First-principles data

- In2BrCl (space group Amm2, no. 38): r2SCAN+rVV10 shifted to the HSE06 gap long-wavelength index of refraction 2.63, ε_∞ 6.93, refractive index n (λ = 589 nm) 3.04, Δn(λ → ∞) 0.314, birefringence at a wavelength of 589 nm 0.653, direct optical absorption onset E_onset at 1 μm⁻¹ 1.85 eV
- Rb3LaCl6 (space group R-3, no. 148): r2SCAN+rVV10 number of electrons in occupied 4p states per Rb atom 6.0, mean energy of the filled rubidium 4p states measured from the valence band edge -8.14 eV, number of electrons in occupied 5d states per La atom 1.6, number of electrons in occupied 4f states per La atom 0.2, mean energy of the filled lanthanum 4f states measured from the valence band edge -0.32 eV, number of electrons in occupied 3p states per Cl atom 5.6
- CuNb4S8 (space group P6_3/mmc, no. 194): r²SCAN shortest Nb–S bond length 2.45 angstrom, shortest Cu–S bond length 2.47 angstrom
- Sr2Pd9Al16 (space group Immm, no. 71): r²SCAN C44 56.5 GPa, C55 65.5 GPa, C66 46.2 GPa
- strontium metaborate (space group P2_1/c, no. 14): r²SCAN number of electrons in occupied 2p states per B atom 1.0, mean energy of the filled boron 2p states measured from the valence band edge -5.10 eV, number of electrons in occupied 2p states per O atom 5.0, mean energy of the filled oxygen 2p states measured from the valence band edge -2.80 eV
- KBiPo2 (space group R-3m, no. 166): r2SCAN+rVV10 shortest Bi–Po bond length 3.23 angstrom, shortest K–Po bond length 3.58 angstrom
- YSc4O (space group Cmcm, no. 63): r²SCAN (remark: metallic, and in good metals electrons carry most of the heat) carrier thermal conductivity at 300 K according to the Wiedemann–Franz law 6.5 W/m-K, bulk-to-shear modulus ratio 1.57, longitudinal speed of sound 5.75 km s⁻¹, S-wave velocity V_S 3.37 km s⁻¹, mean sound velocity v_m 3.74 km s⁻¹, T_D 403 K, amorphous limit of the lattice thermal conductivity 0.91 W/m-K
- TlBaNbS4 (space group Pnma, no. 62): r2SCAN+rVV10 cell volume per atom 29 Å3/atom
- TiVIrAl (space group F-43m, no. 216): r²SCAN ⟨V_Bader⟩(Ti) 9.6 Å^3, ⟨V_Bader⟩(V) 12.3 Å^3, ⟨V_Bader⟩(Ir) 29.1 Å^3, ⟨V_Bader⟩(Al) 7.1 Å^3
- Ti8MoBi2 (space group C2/m, no. 12): r²SCAN average net Bader charge per Ti atom 0.65 e, average net Bader charge per Mo atom -2.13 e, average net Bader charge per Bi atom -1.54 e
- TiPd3Al (space group Cmcm, no. 63): r²SCAN magnitude of C_Q(Al) 2.59 MHz, max. NQR freq. (Al) 0.769 MHz
- C8H40N4O16P4 (space group P21/c): r2SCAN+rVV10 hole eff. mass (21° from [10−1]) 7.2 m₀, hole eff. mass (3° from [101]) 20 m₀, m_h* along b 27 m₀
- VW (space group Cmmm, no. 65): r²SCAN reflectivity (450 nm) 54 %, reflectivity (550 nm) 55 %, reflectivity (633 nm) 58 %, reflectivity (650 nm) 59 %
- Sr2Ni2Ga3 (space group C2/m, no. 12): r²SCAN Re(ε) at 633 nm 0.64, ε″(633 nm) 15
- Y4AlTe (space group Pnma): r²SCAN net magnetization 0.1 μB/atom
- half-Heusler lithium zinc arsenide: r2SCAN with spin–orbit coupling split-off energy Δ_so 0.28 eV, valence-band spin-splitting energy 0.00 meV, spin splitting of the conduction band 0.00 meV
- SrFe4P12 (space group Im-3, no. 204): r²SCAN ⟨V_Bader⟩(Sr) 15.0 Å^3, ⟨V_Bader⟩(Fe) 10.2 Å^3, ⟨V_Bader⟩(P) 15.3 Å^3
- Cs4RbPu3O12 (space group I4/mmm): r2SCAN+U E_above_hull 8 meV atom⁻¹, mass per unit volume 6.99 g/cm^3
- TlPdTe (space group C2/m, no. 12): r2SCAN+rVV10 electric field gradient V_zz at Tl 11.2 ×10²¹ V/m², EFG asymmetry parameter η at the Tl site 0.72, electric field gradient V_zz at Te -14.3 ×10²¹ V/m², EFG asymmetry parameter η at the Te site 0.88
- BaPd2SnBi (space group P2_1/m, no. 11), Mössbauer signal from 119Sn nuclei: r2SCAN+rVV10 Sn IS vs. CaSnO3 or SnO2 1.87 mm/s, nuclear quadrupole splitting of Sn 0.74 mm/s, electric field gradient V_zz at Sn -8.74 ×10²¹ V/m², EFG asymmetry parameter η at the Sn site 0.34
- Ho2Ni2In (space group Cmmm, no. 65): r²SCAN C11 119 GPa, C12 72.9 GPa, C13 76.6 GPa, C22 143 GPa, C23 54.3 GPa, C33 118 GPa
- Sc4C2PS (space group P-6m2): r²SCAN reflectivity (450 nm) 41 %, reflectivity (550 nm) 39 %, reflectivity (633 nm) 36 %, reflectivity (650 nm) 36 %
- Ti6VGa (space group Amm2, no. 38): r²SCAN Ti 3d PDOS at E_F (states/eV/Ti atom) 0.81, V 3d PDOS at E_F (states/eV/V atom) 0.38, Ga 4s PDOS at E_F (states/eV/Ga atom) 0.018, Ga 4p PDOS at E_F (states/eV/Ga atom) 0.24
- Mg2PtIn8 (space group P4/mmm): r²SCAN unscreened plasma frequency 6.53 eV, rms band velocity at the Fermi level 10.4 ×10⁵ m/s, ρ_0λ product 12.7 ×10⁻¹⁶ Ω m², minimum plasma frequency 5.60 eV, ħω_p (max) 6.95 eV, ρ × λ (best axis) 11.6 ×10⁻¹⁶ Ω m²
- HfCl2F2 (space group P2/c, no. 13): r2SCAN+rVV10 shifted to the HSE06 gap direct optical absorption onset E_onset at 1 μm⁻¹ 5.99 eV, theoretical excess of the optical onset over the energy gap 0.00 eV, direct optical absorption onset E_onset at 10 μm⁻¹ 6.16 eV, coefficient of direct absorption for 589 nm light 0.00 per μm, maximum theoretical PV efficiency for a 0.5-micrometer-thick absorber (direct absorption only) 0.0 %
- LaPd3Bi3 (space group P6_3/m, no. 176): r2SCAN+rVV10 Re(ε) at 633 nm -1.1, ε″(633 nm) 17
- TlHgBr2F (space group P21/m): HSE theoretical energy band gap 3.0 eV
- Sr3Ga4O9 (space group P-1, no. 2): r²SCAN average net Bader charge per Sr atom 1.64 e, average net Bader charge per Ga atom 1.88 e, average net Bader charge per O atom -1.38 e
- V2Mo (space group Fmmm): r²SCAN Re(ε) at 633 nm -1.8, ε″(633 nm) 27
- Nb2CrIr9 (space group P4/mmm, no. 123): r²SCAN cell volume per atom 15 Å3/atom
- KZnFeF6 (space group Imma, no. 74): r2SCAN+U electron DOS effective mass 32 m₀, N_C (300 K) 4.6e+21 cm⁻³, separation between the lowest conduction band and the next one of the same spin 0.03 eV, m_h* 1.7 m₀, hole DOS mass m_dh 3.8 m₀, VB effective density of states at 300 K 1.8e+20 cm⁻³
- Ti4ZnAl11 (space group P4mm): r²SCAN mean interband ε″ (800–2500 nm) 30